DFT results

Task: estimate the r²SCAN result for the TaRuP (210) surface in Pnma (P-terminated, with Ta beneath).
Answer: outward relaxation of surface P atoms relative to the slab center -0.01 angstrom

Task: estimate the r²SCAN+U+rVV10 result for the CdCl2-type nickel diiodide (10-110) surface (I-terminated, with Ni beneath).
Answer: outward relaxation of surface I atoms relative to the slab center -0.01 angstrom

Task: estimate the r²SCAN+rVV10 result for the (001) surface of potassium monophosphide (KP) in P2_12_12_1 (K-terminated, with P beneath) (remark: The ionisation energy lies outside the usual range, so it may be wrong).
Answer: outward relaxation of surface K atoms relative to the slab center -0.12 angstrom

Q: What does r²SCAN+U give for the (010) surface of nickel pyrovanadate (Ni2V2O7) in C2/m (Ni-terminated, with 2 O beneath)?
A: The outward relaxation of surface Ni atoms relative to the slab center is -0.26 angstrom.